{"compound": "Ge on Hf's site near the interface of monoclinic HfO2(001) on amorphous SiO2", "system": "0.5 Å into the monoclinic HfO2 from interface 2, at a site bonded to 7 O", "method": "r2SCAN meta-GGA", "remark": "one site in one model; a metastable level in HSE06; includes a wider rearrangement of the stack; the same calculation in HSE06 missed its lab check", "Et − EV (+1/0, m-HfO2) [eV]": 0.04}